When CdPbTe$_2$ (P4/mmm) (at 4 gigapascals) is calculated with PET-OMat-S (machine-learned potential), the mean atomic volume is 30 Å³/atom.